Formula; Symmetry; Functional; Remark; Highest Γ-point phonon frequency [1/cm]
ZnNiRuZr; F-43m; HSE06; without LO-TO splitting; 216
cesium tellurate; I-42m; SevenNet-0+D3(BJ) (machine-learned potential); without LO-TO splitting; 753
KCaBN2; I-4m2; PBEsol; without LO-TO splitting; 1650
Al2TiSr3O9; P-3m1; r2SCAN; without LO-TO splitting; 759